## MgPb3Se3Te [Pmm2]
LDA results
remark: doubtful: it includes the strain energy of another functional's geometry
formation energy: -0.6 eV per atom

## Mg4SnSiO8 [P3m1]
PBEsol results
formation energy: -2.5 eV per atom